Computed values

Task: estimate the r2SCAN-D4//ωB97X-D3(BJ) result for the gas-phase dissociative ionization e⁻ + Si(nBu)F3 → Si(nBu)F2⁺ + F + 2 e⁻ (remark: not checked against measurements).
Answer: thermochemical threshold energy at 0 K 13.89 eV

Task: estimate the LAK on r2SCAN geometries result for an O atom (bonded to 2 In, 1 Ga and 1 Zn; 2.81 Å from the defect) at interstitial H (charge -1; as H on metal; nearest metals Zn at 1.7 Å, In at 1.8 Å, In at 2.7 Å, Zn at 3.3 Å and In at 3.4 Å) in amorphous 1:3:6 indium-gallium-zinc oxide (remark: such values missed their lab check; a learned potential made the glass; usually not the lowest form at this charge).
Answer: quadrupole coupling C_Q of ¹⁷O -1.97 MHz

Q: What does RPBE//r2SCAN+rVV10 give for the reaction C2H5S* + H2 → EtSH + H* at a full inhibitor layer of ethanethiol (bound by EtSH → C2H5S* + ½ H2; 5.9 per nm²) on clean Mo(110) (simulation cell cross-section 1.54 nm²) (remark: r2SCAN+rVV10 missed its lab check on layers' densities and losses; a higher saddle may lie on the way; an unconfirmed saddle)?
A: The transition-state energy (relative to the separated reactants) is 1.13 eV and the largest barrier from a minimum on the path itself is 1.47 eV.

Task: estimate the CCSD(T)//ωB97X-D3(BJ) result for cleavage of the WBr2–Br bond in gas-phase WBr3 (remark: not checked against measurements).
Answer: bond dissociation energy at 0 K 3.73 eV

Task: estimate the GGA-PBEsol result for triclinic iridium ditelluride (P-1) (r2SCAN-optimized geometry with lattice parameters a < b < c) (remark: without dispersion, so weakly bound layers or chains may lie too far apart).
Answer: mean Fermi velocity 5.74 ×10⁵ m/s

Task: estimate the rev-vdW-DF2 result for an ordered monolayer of the phosphonic acid C8H19O3P (R-PO(OH)2 → RPO3H* + H*, R = octyl, H* on a surface anion) on α-Al2O3 (surface orientation (0001), no adsorbates) (grafting density 2.56 molecules/nm², 1 per simulation cell) (remark: protons moved, so the layer isn't quite the equation's product; includes a rearrangement of the surface).
Answer: number of gauche bonds in the tails 0 per cell, mean number of bonds to the surface 3 per molecule and mean bond length from the molecule's O to the surface's Al 1.82 Å

Q: What does PBE0-D3(BJ)//ωB97X-D3(BJ) give for gaseous SiEt4 (name: tetraethylsilane) (remark: not checked against measurements)?
A: The vertical ionization energy is 9.24 eV and the adiabatic ionization energy is 8.45 eV.

Task: estimate the r2SCAN+rVV10 result for pseudomorphic Cu/Pt(100) (film thickness of 3 monolayers).
Answer: work function 4.45 eV, shortest distance from the first layer to substrate Pt 2.60 Å, Bader charge per atom of the first layer 0.21 e, magnitude of the top layer's Hirshfeld spin moment per atom 0.00 μB and top layer's d-band centre relative to the Fermi level -2.29 eV

Task: estimate the r2SCAN+rVV10 result for an unsupported 6-cation-layer ZrO2 (001) slab cleaved from the tetragonal P42/nmc phase (indexed with a = 3.6 Å, b = 3.6 Å, c = 5.2 Å, coverage of 1 HCl per 26 Å² on each surface) (remark: not checked against measurements; the film left that phase as it relaxed, and what it became depends on the search).
Answer: excess stress per face along the cell's 5.08 Å edge (positive if tensile) -5.67 N/m, excess stress per face perpendicular to the cell's 5.08 Å edge (positive if tensile) -7.71 N/m and magnitude of the shear excess stress per face along the cell's 5.08 Å edge 1.52 N/m

Q: What does RPBE//rev-vdW-DF2 give for the reaction TaF5* + SiI3* → TaF4* + SiFI3* on Si-terminated TaSi2(10-12) (remark: further bonds break past the saddle)?
A: The activation barrier from the separately adsorbed reactants is 0.89 eV.

Q: What does rev-vdW-DF2 give for C2H4 adsorbed on Rh(111)?
A: The shortest bond from adsorbate C to surface Rh is 2.17 Å, the C-H bond length within the adsorbate is 1.09 Å and the C-C bond length within the adsorbate is 1.41 Å.

Task: estimate the LAK on r2SCAN geometries result for a Zn atom (bonded to 4 O; 3.63 Å from the defect) at an O vacancy holding one H (charge -1; as H on metal; the missing O was bonded to 1 In, 1 Ga and 2 Zn; nearest metals Ga at 1.9 Å, In at 2.2 Å, Zn at 2.2 Å, Zn at 2.7 Å and Zn at 3.6 Å) in amorphous InGaZnO4 cooled from the melt at 270 K/ps (remark: such values missed their lab check; a learned potential made the glass; it may ionize in a larger cell; metals trap two of the electrons, and in HSE06 such forms are almost never as stable as charge +1; the sign means little, as η is near 1).
Answer: quadrupole coupling C_Q of ⁶⁷Zn 16.0 MHz

Q: What does harmonic transition-state theory on rev-vdW-DF2 give for the I dissociation step SiI2N(C(CH3)(NCH(CH3)2))(CH(CH3)2)(ad) → SiIN(C(CH3)(NCH(CH3)2))(CH(CH3)2)(ad) + I(ad) on the Ni/Si-terminated NiSi(111) slab (remark: this method missed its lab check on barriers; the saddle has no imaginary mode on a rigid slab; close to its periodic image, so may depend on the cell's size)?
A: The log10 of the forward rate constant in s⁻¹ (200 °C) is 11.5, the log10 of the forward rate constant in s⁻¹ (300 °C) is 11.7 and the log10 of the forward rate constant in s⁻¹ (400 °C) is 11.8.

Task: estimate the r2SCAN-D4//ωB97X-D3(BJ) result for gaseous Rh(MeCp)(C2H4) (name: (ethylene)(methylcyclopentadienyl)rhodium).
Answer: electronic energy of the triplet relative to the singlet 0.34 eV

Q: What does RPBE//r2SCAN+rVV10 give for the etch step (*Ge)(*Si)SiF2 → the surface without it + SiF2(g) (SiF2 leaving; once the site has reacted with 1 F2; Ge in place of one of the site's Si neighbours) on Si(100)-(2×1) passivated with one F per dimer atom (two per dimer) (1.18 nm^2 surface supercell) (remark: r2SCAN+rVV10 missed its lab check on desorption)?
A: The reaction energy (to the separated products) is 1.73 eV and the desorption energy of the gaseous product is -0.14 eV.

Task: estimate the GGA-PBEsol result for aluminum atoms randomly occupying molybdenum lattice sites in dimolybdenum nitride (Mo2N) (I41/amd) (6.2 defects per 100 lattice sites, i.e. 9% of the Mo sublattice) (remark: the perfect host distorts too; even the perfect host changes shape in PBEsol, so it may not keep this structure).
Answer: density of states at the Fermi level 0.53 states/(eV atom)